DFT-r2SCAN gives Al2Rh3Ta [P4/mmm, no. 123] a net magnetization of 0.00 μB/atom.

r²SCAN+rVV10 gives a wurtzite lithium bromide(11-20) slab a specific surface energy of 0.28 J/m^2.

r²SCAN+rVV10 predicts that InCd3AgTeSe4 [Cm, no. 8] has a bulk modulus B of 49 GPa.

DFT-r2SCAN predicts that TcSc2Si2 [P4/mbm, no. 127] has a net magnetization of 0.00 μB/atom.

DFT-r2SCAN gives PbCu2La2 [Cmmm, no. 65] a net magnetization of 0.00 μB/atom.

DFT-r2SCAN gives Y4Zr3O12 [P-1] a crystal density of 5.41 g/cm³, an E_compound − E_competing phases of -13 meV per atom and a cohesive energy of 7.40 eV per atom.

DFT-r2SCAN gives LaOS [Cmce] a ΔEf of -2.90 eV per atom.

DFT-r2SCAN gives Nb4Pb3O13 [R3m, no. 160] a net magnetization of 0.00 μB/atom.

DFT-r2SCAN predicts that Cr3In2O12 [P213, no. 198] has a ΔEf of -1.78 eV per atom.

DFT-PBEsol predicts that Sc21KB24Sb6O2N4 [P-62m, no. 189] has a net magnetization of 0.00 μB/atom.

r²SCAN+U ΔSCF, scaled to measurement predicts that MgLaSrPN4 [I-4, no. 82] has a predicted lowest Ce³⁺ 4f → 5d excitation energy of 2.55 eV.

r²SCAN+rVV10 gives TcCd7As16 [I222] a largest atomic magnetic moment of 2.00 Bohr magnetons, a magnetization of 0.00 T and an energetic preference for ferromagnetism over the lowest-lying alternative ordering of -4 meV per magnetic atom.

r²SCAN+rVV10 predicts that PdCuBe4 [F-43m] has a ΔEf of -0.30 eV per atom.

r²SCAN+U+rVV10 gives V6RuGaCu5O23 [P21, no. 4] a ΔEf of -1.68 eV per atom.

r²SCAN+rVV10 gives InPb2Te2I [Cmcm, no. 63] a theoretical lowest direct bandgap of 0.47 eV.

r²SCAN+rVV10 predicts that the (011) face of ZnCrO4 (zinc chromate) [Cmcm, no. 63] has an ionization potential (semilocal DFT) of 8.12 eV and an electron affinity (semilocal DFT) of 5.92 eV.